[ωB97M-V without VV10//ωB97X-D3(BJ)] gaseous BHI, name: hydridoiodoboron (remark: not checked against measurements): mean static electronic polarisability = 7.80 Å^3
[r²SCAN] non-crystalline In–Ga–Zn oxide with [In]:[Ga]:[Zn] = 1:1:4, Zn atom (bonded to 4 O; 2.54 Å from the defect) at an O vacancy (charge +2; the missing O was bonded to 1 In and 3 Zn; nearest metals Zn at 1.9 Å, Zn at 2.1 Å, In at 2.2 Å, Zn at 2.5 Å and Zn at 3.6 Å) (remark: not checked against measurements; a learned potential made the glass; without the cell's charged background, about 0.2 eV higher per unit of positive charge; with the core hole its sign may differ): initial-state Zn 1s core-level binding energy shift relative to the Zn average in the defect-free film = 0.20 eV, initial-state chemical shift of the Zn 1s XPS binding energy from the same atom's defect-free value = 0.41 eV
[r²SCAN] N_i in an Ru(0001)/a-Al2O3/Ru(0001) stack, separation of 1.1 Å from the electrode's top atomic plane facing interface 1, areal concentration 10.5×10¹³ cm⁻² (remark: one site in one model; only its sign was checked against measurements): shift in electron barrier height (positive if the EWF increases) = -0.02 eV
[r2SCAN+rVV10] GaN(0001) surface with 3/4 ML OH and 1/4 ML H2O atop the surface Ga atoms, etch step *Ga + *OH + HF(g) → *Ga-F + H2O(g) (HF turning OH into H2O), 1.05 nm² surface cell (remark: not checked against measurements; the polar slab has an unscreened field; the surface is metastable, as it has a lower form): pre-reaction adsorption energy, negative for a bound state = -0.92 eV, reaction energy at infinite separation of both reactants and products = -0.29 eV, most favorable ΔEr among the sites examined, with reactants and products both at infinite separation = -0.35 eV, E(adsorbed products) − E(separated reactants) = -0.84 eV, E_des of the gaseous product = 0.54 eV